DFT results

Crystal  Symmetry  Case  Method  Remark  Energy of substitution [eV]
MgIn2SnAs4  I-42m  Pb(In) defect, 1 in 10  LDA  doubtful: it includes the strain energy of another functional's geometry  1.21
Mg4In3  P6_3/m  Ag(Mg) defect (next to 9 In and 3 Mg), 1 in 16  rev-vdW-DF2  doubtful: it includes the strain energy of another functional's geometry  0.06
MoSi7C8  I-4m2  Ga substituting for Si (site 2 of 2), 1 in 14  r²SCAN  -  0.85
Nb4ZnSnC2  P-6m2  Cd(Zn) defect, 1 in 4  LDA  doubtful: it includes the strain energy of another functional's geometry  0.04
tetragonal PbTiO3  -  Li(Ti) defect, 1 in 6  GGA-PBEsol  -  7.85
monoclinic Sc2O3  -  Cu(Sc) defect (site 2 of 3), 1 in 12  r²SCAN+D3(BJ)  -  8.77
Zr2TiNi4Sb4  I-42m  Bi substituting for Sb (site 1 of 2), 1 in 12  optB86b-vdW  doubtful: it includes the strain energy of another functional's geometry  0.73
Sn2Ge3SSe4  Cm  Tl(Sn) defect (next to 6 Se), 1 in 6  GGA-PBEsol  -  0.30
Ag2ZnSnSTe3  Cm  I(Te) defect (site 2 of 2), 1 in 12  BEEF-vdW  doubtful: it includes the strain energy of another functional's geometry  -0.29
Zr3Pd4  R-3  Zn(Pd) defect (site 2 of 3), 1 in 16  rev-vdW-DF2  doubtful: it includes the strain energy of another functional's geometry  0.93
TiCo2Al  P4/mmm  Nb(Ti) defect, 1 in 8  SevenNet-l3i5 (machine-learned potential)  -  0.97
W2As3  C2/m  Ir(W) defect (8-fold site), 1 in 12  optB88-vdW  doubtful: it includes the strain energy of another functional's geometry  0.17